According to r2SCAN meta-GGA, an O atom (bonded to 2 In and 1 Ga; 3.82 Å from the defect) at interstitial H (charge -1; as a hydroxyl; nearest metals Ga at 2.3 Å, Ga at 2.8 Å, In at 2.9 Å, Zn at 2.9 Å and In at 3.3 Å) in non-crystalline In–Ga–Zn oxide with [In]:[Ga]:[Zn] = 2:2:1 (remark: such values missed their lab check; a learned potential made the glass; metals trap two of the electrons, and in HSE06 such forms are almost never as stable as charge +1; includes a lasting rearrangement of the glass) has a ¹⁷O quadrupolar coupling constant C_Q of 5.42 MHz and an electric field gradient asymmetry parameter of 0.58.
According to RPBE//r²SCAN+rVV10, the reaction HF(g) → HF(surface, split or whole) on AlN(10-10), with one F on each top Al and one H on each top N, after adsorbing 1.1 HF per nm² (0.93 nm² surface cell) (remark: not checked against measurements) has an average reaction energy from zero to this coverage of -0.15 eV.
According to transition-state theory on r²SCAN+rVV10, the reaction Si-O + H2 → Si-H + H-O of one molecule with one Si-O bond in H-containing amorphous SiOCN (11 at.% H, simulated as Si40O40N18C10H14) (single representative site, bond length 1.63 Å, bond angle 126° at the leaving O, nearest neighbors 2 O, 1 N and 1 C for the attacked Si and 2 Si for the leaving O) (remark: not checked against measurements; the glass is a bond-switching model; the attacked bond doesn't fully break; no tunnelling or back reaction) has a log₁₀ A (pre-exponential factor A in s⁻¹, with zero-point correction, 25 °C) of 10.9, a log10 of the rate constant in s⁻¹ from the pre-reaction complex at 400 °C of -10.8, a log10 per-bond rate (s⁻¹, equilibrated with 1 bar of gas, 400 °C) of -14.8, a log₁₀ A (pre-exponential factor A in s⁻¹, with zero-point correction, 400 °C) of 10.8, a log10 of the rate constant in s⁻¹ from the pre-reaction complex at 900 °C of -1.7 and a log10 per-bond rate (s⁻¹, equilibrated with 1 bar of gas, 900 °C) of -5.7.
At the DFT (PBEsol) level, the step along [001] on the (110) surface of NiAl [Pm-3m] (unreconstructed, one layer high, from the vicinal (430) surface with terraces 14.2 Å wide, lowest-energy edge termination in PBEsol at midway chemical potentials, whose least coordinated atom is Al with 8 neighbours, with 0.5 more Al atoms per period than the crystal and its terraces would have, for the Ni atom with 13 neighbours within 2.98 Å) shows an outward relaxation perpendicular to the vicinal surface relative to the bulk-terminated position of 0.08 Å, a mean bond strain with respect to the bulk crystal of 0.8 % and a centre of the occupied d band (ε_d − E_F) of -2.32 eV.
At the detailed balance with unit sticking on optB88-vdW//rev-vdW-DF2 level, Al(CH3CH(CH2)CH3)2(CH3) adsorbed on Al-terminated γ-TiAl(110) (remark: the same calculation in rev-vdW-DF2 missed its lab check on binding energies) shows a log10(k_d/s⁻¹) for desorption at 200 °C of 7.3, a log10(k_d/s⁻¹) for desorption at 300 °C of 9.4 and a log10(k_d/s⁻¹) for desorption at 400 °C of 10.9.
According to PW6B95-D3(BJ)//ωB97X-D3(BJ), the vapor-phase oxidative addition (OA) step IrCl(CO)2 + NH3 → IrH(NH2)Cl(CO)2 (remark: the same calculation in ωB97M-V missed its lab check on transition metals' reaction enthalpies) has a molar reaction enthalpy Δ_rH at T = 298 K of -37.4 kJ/mol.
According to rev-vdW-DF2//r²SCAN+rVV10, the reaction O-[C3H9Si]* + HfCp2Me2 → O-Hf(C5H5)2Me* + [C3H9Si]Me (HfCp2Me2 = bis(cyclopentadienyl)dimethylhafnium) at a full inhibitor layer of (dimethylamino)trimethylsilane (bound by SiMe3(NMe2) + H* → SiC3H9* + C2H7N; 2.8 per nm²), less one molecule per cell, on amorphous SiO2 with 4.1 OH per nm² (1.45 nm² cell) (remark: not checked against measurements; an unconfirmed saddle; one patch of a glass that a learned potential made; the slab has a lower form) has a transition-state energy relative to the separated reactants of 1.29 eV and an activation barrier relative to the adsorbed state of 2.00 eV.
According to PBE0-D3(BJ), gaseous Ru(CO)4(NMe3) has a magnitude of the dipole moment of 5.33 D, a highest occupied molecular orbital eigenvalue, ε_HOMO of -6.20 eV, a calculated ΔE_HOMO-LUMO of 4.64 eV, a zero-point energy (ZPE) of 412.5 kJ/mol, a S⦵(298 K) of 508 J/(mol K) and a strongest infrared absorption peak, harmonic wavenumber of 2044 cm^-1.
At the RPA@PBEsol//r²SCAN+rVV10 level, H2S adsorbed on Si(111), with one CH3 on each top Si atom (coverage 0.87 per nm², intact) (remark: not checked against measurements) shows an energy of adsorption, negative when adsorption is favorable of -0.09 eV.
According to ωB97X-D3(BJ), gaseous Mg(NH2) (name: amidomagnesium) has a zero-point energy of 0.635 eV.
According to DFT-LDA, P42/nmc tetragonal ZrO2 containing 6.25% yttrium and 6.25% niobium on the metal sites (ε_xx = ε_yy = 0% referred to the polar phase's (001) plane, this phase's own lowest-energy orientation, one SQS realization, Zr28Y2Nb2O64) (remark: the same calculation in r2SCAN+rVV10 missed its lab check) has an orientationally averaged static dielectric constant, clamped cell of 46.0, a static permittivity normal to the film at fixed strain, with its fourfold axis in the film's plane of 63.3, a smallest principal component of the clamped static dielectric tensor of 20.9, an intermediate principal static dielectric constant at constant strain of 52.9 and a highest principal static k value at fixed strain of 64.1.
According to dielectric-dependent range-separated hybrid r²SCAN, an in-layer sulfur interstitial in freestanding single-layer 2H-MoS2 biaxially compressed by 2% has a ground-state charge for electron chemical potential at midgap of 0.00 e, a highest stable charge state of 1 e and a most negative stable charge state of -1 e.
At the r²SCAN on r²SCAN+rVV10 geometries level, a freestanding Hf0.5Zr0.5O2 membrane with (011) faces and 3 cation layers, derived from the centrosymmetric Pbcn polymorph (indexing cell: 4.9 × 5.7 × 5.2 Å, cation order: alternating Hf/Zr planes, adsorbates: none) (remark: not checked against measurements) shows a total energy of the corresponding bulk phase relative to the bulk m-phase (P21/c) of 107.4 meV per cation.
At the CCSD(T)//PBE0-D3(BJ) level, the gas-phase reaction SiCl2I2 → SiCl2 + I2 (remark: not checked against measurements) shows an enthalpy change for the reaction at 298 K of 282.8 kJ/mol.
According to LAK on r²SCAN geometries, a Zn atom (neighbours O at 1.94, 1.94 and 1.95 Å; H at 1.72 Å; nearest metal Zn at 3.00 Å; 1.72 Å from the defect) at interstitial H (charge 0; as H on metal; nearest metals Zn at 1.7 Å, Zn at 1.8 Å, Ga at 3.1 Å, Ga at 3.2 Å and Zn at 3.7 Å) in non-crystalline In–Ga–Zn oxide with [In]:[Ga]:[Zn] = 1:1:4 (remark: a learned potential made the glass; the structure isn't a minimum in HSE06; the isotropic part lacks core polarization; this form is never the stable one in HSE06) has an isotropic ⁶⁷Zn hyperfine coupling constant of 6.8 MHz, a smallest-magnitude principal component of the zinc-67 hyperfine interaction of 0.4 MHz, an intermediate-magnitude principal value of the ⁶⁷Zn hyperfine tensor of -7.0 MHz and a ⁶⁷Zn hyperfine tensor eigenvalue of greatest magnitude of 26.9 MHz.
At the r2SCAN meta-GGA level, an O atom (bonded to 2 In and 1 Ga at 1.81 to 2.18 Å) in non-crystalline In–Ga–Zn oxide with [In]:[Ga]:[Zn] = 1:3:2 (defect-free, melt-quenched sample 2) (remark: such values missed their lab check; a learned potential made the glass) shows a ¹⁷O quadrupolar coupling constant C_Q of 3.65 MHz and an electric field gradient asymmetry parameter of 0.61.